DFT results

Q: What does DFT (r2SCAN) give for P at the Σ5 (310)[001] symmetric tilt grain boundary in fcc Cu (substituting on the most compressed Cu site, one solute atom per 0.81 nm²) (remark: this method missed its lab check)?
A: The E_seg relative to a substitutional site in bulk Cu (negative if bound) is -0.73 eV.